{"compound": "splitting of surface-bound CH3CH2I into surface-bound C2H5 and one I adatom on Mo(110) with C6H5C2H5 preadsorbed at an areal density of 1.7 nm⁻²", "system": "1.75 nm² cell, PhEt: ethylbenzene", "method": "rev-vdW-DF2", "remark": "a structure isn't fully relaxed; the search may have missed a lower arrangement of the layer", "C–I distance in the transition state, breaking bond [Å]": 3.00, "absolute value of the transition-state imaginary frequency, frozen slab [cm-1]": 237, "q_ads(TS), net Bader charge [e]": -0.50, "zero-point vibrational energy correction to the forward reaction barrier [eV]": -0.09}